Calculated properties

When wurtzite-structure GaN with 8.33% of its cation sites occupied by B (fully relaxed, single Ga₄₄B₄N₄₈ SQS, single domain) is calculated with r²SCAN+rVV10 (remark: this method missed its lab check), the d33 is 2.0 pm/V, the d31 is -1.1 pm/V, the d15 is -2.5 pm/V and the effective thin-film piezoelectric constant d33,f, clamped in plane, along c is 1.43 pm/V.
When wurtzite AlN with Sc on 16.7% of the cation sites (stress-free, one quasi-random Al40Sc8N48 cell, single domain) is calculated with r²SCAN+rVV10, the d33 is 10.5 pm/V, the d31 is -4.0 pm/V, the d15 is -2.6 pm/V and the effective thin-film piezoelectric constant d33,f, clamped in plane, along c is 6.98 pm/V.
When (Mg, Hf)-codoped w-AlN with Mg on 16.7% and Hf on 16.7% of cation sites (fully relaxed, single Al₃₂Mg₈Hf₈N₄₈ SQS, single domain) is calculated with LDA (remark: the same calculation in r2SCAN+rVV10 missed its lab check), the d33 is 20.8 pm/V, the d31 is -7.5 pm/V, the d15 is -3.3 pm/V and the effective thin-film piezoelectric constant d33,f, clamped in plane, along c is 11.94 pm/V.
When (Sr, Zr)-codoped w-AlN with Sr on 8.33% and Zr on 8.33% of cation sites (fully relaxed, single Al₄₀Sr₄Zr₄N₄₈ SQS, single domain) is calculated with r²SCAN+rVV10 (remark: this method missed its lab check), the d33 is 7.4 pm/V, the d31 is -3.2 pm/V, the d15 is -4.3 pm/V and the effective thin-film piezoelectric constant d33,f, clamped in plane, along c is 5.02 pm/V.
When cation-codoped polar orthorhombic HfO₂ containing Lu (6.25% of cation sites) and Ta (6.25% of cation sites) (at zero stress, single quasirandom Hf₂₈Lu₂Ta₂O₆₄ supercell without domain walls, tensor axes: 1 long axis, 3 along P (P = 0 in fluorite)) is calculated with r²SCAN+rVV10 (remark: not checked against measurements), the d33 is -2.1 pm/V, the d31 is -2.8 pm/V, the d32 is -1.8 pm/V, the d15 is -2.4 pm/V, the d24 is 6.8 pm/V and the effective thin-film piezoelectric constant d33,f, clamped in plane, along c is -3.48 pm/V.
When (Mg, Ti)-codoped w-Al₀.₇₅Sc₀.₂₅N with Mg on 8.33% and Ti on 8.33% of cation sites (fully relaxed, single Al₂₈Sc₁₂Ti₄Mg₄N₄₈ SQS, single domain) is calculated with HSE06 (remark: the same calculation in r2SCAN+rVV10 missed its lab check), the d33 is 23.9 pm/V, the d31 is -8.4 pm/V, the d15 is -2.1 pm/V and the effective thin-film piezoelectric constant d33,f, clamped in plane, along c is 12.81 pm/V.
We ran r²SCAN on (Li, B)-codoped w-ZnO with Li on 25% and B on 25% of cation sites (fully relaxed, single Zn₂₄Li₁₂B₁₂O₄₈ SQS, single domain) (remark: the same calculation in r2SCAN+rVV10 missed its lab check) and found that its d33 is 16.0 pm/V, its d31 is -7.8 pm/V, its d15 is -8.2 pm/V and its effective thin-film piezoelectric constant d33,f, clamped in plane, along c is 8.13 pm/V.
When polar orthorhombic (Pca21) Hf0.5Zr0.5O2 with Ba on 3.12% of the cation sites and compensating vacancies on 1.56% of the O sites (stress-free, one quasi-random Zr16Hf15BaO63 cell, single domain, axis 1 the long one and 3 along the polarization as counted from fluorite) is calculated with r²SCAN+rVV10 (remark: not checked against measurements), the d33 is -2.4 pm/V, the d31 is -2.4 pm/V, the d32 is -3.3 pm/V, the d15 is -2.9 pm/V, the d24 is 6.8 pm/V and the effective thin-film piezoelectric constant d33,f, clamped in plane, along c is -4.17 pm/V.
We ran HSE06 on wurtzite-structure Al₀.₇₅Sc₀.₂₅N with 16.7% of its cation sites occupied by In (fully relaxed, single Al₂₈Sc₁₂In₈N₄₈ SQS, single domain) (remark: the same calculation in r2SCAN+rVV10 missed its lab check) and found that its d33 is 12.8 pm/V, its d31 is -5.0 pm/V, its d15 is -3.3 pm/V and its effective thin-film piezoelectric constant d33,f, clamped in plane, along c is 7.80 pm/V.
We ran r²SCAN+rVV10 on (Li, Nb)-codoped w-GaN with Li on 8.33% and Nb on 8.33% of cation sites (fully relaxed, single Ga₄₀Li₄Nb₄N₄₈ SQS, single domain) (remark: this method missed its lab check) and found that its d33 is 4.2 pm/V, its d31 is -2.0 pm/V, its d15 is -2.8 pm/V and its effective thin-film piezoelectric constant d33,f, clamped in plane, along c is 2.97 pm/V.
We ran PBEsol on cation-codoped polar orthorhombic HfO₂ containing Gd (3.12% of cation sites) and Ta (3.12% of cation sites) (at zero stress, single quasirandom Hf₃₀GdTaO₆₄ supercell without domain walls, tensor axes: 1 long axis, 3 along P (P = 0 in fluorite)) (remark: not checked against measurements) and found that its d33 is -2.1 pm/V, its d31 is -2.9 pm/V, its d32 is -1.8 pm/V, its d15 is -2.6 pm/V, its d24 is 7.9 pm/V and its effective thin-film piezoelectric constant d33,f, clamped in plane, along c is -3.62 pm/V.
When Zr-doped wurtzite Al₀.₇₅Sc₀.₂₅N with Zr on 6.25% of cation sites and charge-compensating vacancies on 2.08% of cation sites (fully relaxed, single Al₃₂Sc₁₂Zr₃N₄₈ SQS, single domain) is calculated with HSE06 (remark: the same calculation in r2SCAN+rVV10 missed its lab check), the d33 is 21.6 pm/V, the d31 is -7.4 pm/V, the d15 is -1.9 pm/V and the effective thin-film piezoelectric constant d33,f, clamped in plane, along c is 12.81 pm/V.